DFT results

Ta₂Mn₃Al (P4/mmm) was studied in DFT (PBEsol), where its volume equals 13.5 Å³ per atom.
delafossite PtCoO₂ ([1-100] axis strained uniaxially by -3%) was studied in MS-B86bl, where its density of states within about 0.2 eV of the Fermi level equals 0.147 states/eV per atom.